First-principles data

1. Zn3Cu2Rh2 (space group No. 166): AM05 density of states within about 0.4 eV of the Fermi level 0.506 states/eV per atom
2. InNbO4 (space group P2/c), (010) surface, 5.8 Å film: GGA-PBEsol electron affinity 4.21 eV
3. Zn2Si3O8 (space group No. 12), zinc-site gallium, 1 out of 6: r²SCAN+D3(BJ)-ATM net spin moment of the cell 1 μB, largest spin moment on one atom 0.154 μB
4. GaInAs2 (space group No. 121): HSE formation energy -0.40 eV per atom